Compound & Space group & Functional & Result \\
\hline
YTiSbO6 & P312 & r2SCAN+rVV10 & bulk modulus 165 GPa \\
AlCOSc (21-30) & P63mc, #186 & r2SCAN meta-GGA & surface energy 1.98 J/m² \\
Ca8NbO38Ta11 (010) & P2, #3 & r2SCAN meta-GGA & surface energy 1.00 J/m² \\
CoNiSi (013) & Pnma, #62 & r2SCAN meta-GGA & surface energy 1.98 J/m² \\